Simulation summary

At the ωB97X-D3(BJ) level, the vapor-phase ligand metathesis of MoH2Cl3 with AlH3 giving MoH3Cl2 and AlH2Cl shows a distance between the Mo and Cl atoms of the reacting bond in the first reactant of 2.25 Å, a Mayer's bond order for the reacting molybdenum-chlorine bond in the first-listed reactant of 1.08, a Hirshfeld atomic charge on molybdenum in reactant 1 of 0.56 e, an Al–H interatomic distance for the bond undergoing reaction in the second reactant of 1.59 Å, a MBO of the reacting Al–H bond in reactant 2 of 0.95 and a Hirshfeld charge of the aluminum atom in the second reactant of 0.49 e.